First-principles data

The reaction SiH2Cl* → SiH2* + Cl* (decomposition of an adsorbed fragment; the group's Cl moves to a surface Ge atom that is three or more bonds from its site, and its Si atom bonds to a surface Ge atom that is two bonds from its site) at the two atoms of one dimer (Ge-SiH2Cl and Ge-Cl) on Si(001) 2×1 surface with the first layer replaced by Ge, without co-adsorbates (surface cell area 2.36 nm²) was studied in r2SCAN+rVV10, where its TS distance between the Cl and Ge atoms that become bonded equals 2.40 Å, its TS distance between the Si and Ge atoms that become bonded equals 2.78 Å, its d(Si–Cl) at the TS (bond cleaved) equals 2.59 Å and its lower bound on the imaginary frequency of the transition state equals 168 cm^-1.